{"formula": "NiO", "case": "two-dimensional (2D) nanosheet, on the lattice of SnO", "xc": "DFT-LDA", "mean nearest-neighbour distance [Å]": 1.879, "thickness between the outermost atoms [Å]": 0.440, "mean distance between the nickel site and the 4 closest atoms [Å]": 1.879}
{"formula": "Sr2MgOsO6", "sg": "Fm-3m, cubic", "case": "+2.25% shear strain between [110] and [001]", "xc": "DFT (PBEsol)", "mean nearest-neighbour distance [Å]": 2.094, "d_min(Mg–first shell) [Å]": 2.015, "largest Mg–ligand distance in the first coordination shell [Å]": 2.015}
{"formula": "ZrPtS4", "sg": "P2/m, monoclinic", "case": "+2.4% uniaxial strain along [010], other dimensions held", "xc": "PBE+D3(BJ)", "mean nearest-neighbour distance [Å]": 2.456, "d_min(S–first shell) [Å]": 2.434, "largest S–ligand distance in the first coordination shell [Å]": 2.570}
{"formula": "Ga3AsSb2", "sg": "P3m1, trigonal", "xc": "DFT (PBEsol)", "mean nearest-neighbour distance [Å]": 2.547, "lattice parameter a [Å]": 4.223, "c [Å]": 10.34, "mean distance between the gallium site and the 4 closest atoms [Å]": 2.587}
{"formula": "Ge2N2O", "sg": "Cmc21, orthorhombic", "case": "-3.6% biaxial strain in the (100) plane, other dimensions held", "xc": "DFT (PBEsol)", "mean nearest-neighbour distance [Å]": 1.797, "d_min(O–first shell) [Å]": 1.778, "largest O–ligand distance in the first coordination shell [Å]": 1.778}
{"formula": "BaZrO3", "sg": "Pm-3m, cubic", "case": "on the lattice of BaTiO3", "xc": "DFT (PBE)", "mean nearest-neighbour distance [Å]": 2.180, "mean distance between the zirconium site and the 6 closest atoms [Å]": 2.014}
{"formula": "MoGa4", "sg": "Immm, orthorhombic", "case": "on the lattice of CrGa4", "xc": "DFT (PBEsol)", "mean nearest-neighbour distance [Å]": 2.458, "mean distance between the molybdenum site and the 12 closest atoms [Å]": 2.793}
{"formula": "Nb4TiCN4", "sg": "R3m, rhombohedral", "case": "on the lattice of Nb4CrCN4", "xc": "DFT (PBE)", "mean nearest-neighbour distance [Å]": 2.173, "mean distance between the titanium site and the 6 closest atoms [Å]": 2.142}
{"formula": "ordered Ta0.5Nb0.5Te2", "case": "two-dimensional (2D) nanosheet", "xc": "DFT (PBEsol)", "mean nearest-neighbour distance [Å]": 2.771, "thickness between the outermost atoms [Å]": 3.751, "lattice parameter a [Å]": 3.612, "b-axis length [Å]": 6.308, "mean distance between the tellurium site and the 3 closest atoms [Å]": 2.782}
{"formula": "GeSi2N4", "sg": "Pm, monoclinic", "case": "+3% biaxial strain in the (001) plane, other dimensions held", "xc": "DFT (PBEsol)", "mean nearest-neighbour distance [Å]": 1.784, "d_min(Ge–first shell) [Å]": 1.833, "largest Ge–ligand distance in the first coordination shell [Å]": 1.870}
{"formula": "LaAlO3", "sg": "Pm-3m, cubic", "case": "on the lattice of LaCrO3", "xc": "DFT (PBEsol)", "mean nearest-neighbour distance [Å]": 2.085, "mean distance between the aluminum site and the 6 closest atoms [Å]": 1.925}
{"formula": "VCoB2", "sg": "I-4m2", "case": "on the lattice of MnCoB2", "xc": "DFT (PBEsol)", "mean nearest-neighbour distance [Å]": 1.921, "mean distance between the vanadium site and the 7 closest atoms [Å]": 2.193}
{"formula": "RbSrLaTeO6", "sg": "F-43m", "case": "+1.6% biaxial strain in the (111) plane, other dimensions held", "xc": "DFT (PBE)", "remark": "doubtful: the cells may differ in a second way, such as a distortion that only some of them made, so their differences needn't come from the stated change", "mean nearest-neighbour distance [Å]": 2.194, "d_min(O–first shell) [Å]": 1.963, "largest O–ligand distance in the first coordination shell [Å]": 1.983}
{"formula": "Hg6Si2O7", "sg": "C2/m, monoclinic", "case": "+1% uniaxial strain along [010], other dimensions held", "xc": "DFT (PBEsol)", "mean nearest-neighbour distance [Å]": 1.839, "d_min(Si–first shell) [Å]": 1.626, "largest Si–ligand distance in the first coordination shell [Å]": 1.657}
{"formula": "Ta3V3B8", "sg": "Cm", "case": "-3.6% biaxial strain in the (001) plane, other dimensions held", "xc": "DFT (r2SCAN)", "mean nearest-neighbour distance [Å]": 1.953, "d_min(Ta–first shell) [Å]": 2.257, "largest Ta–ligand distance in the first coordination shell [Å]": 2.418}
{"formula": "ZrSi2O6", "sg": "C222", "case": "-4.5% biaxial strain in the (100) plane, other dimensions held", "xc": "DFT (PBEsol)", "mean nearest-neighbour distance [Å]": 1.635, "d_min(Si–first shell) [Å]": 1.592, "largest Si–ligand distance in the first coordination shell [Å]": 1.604}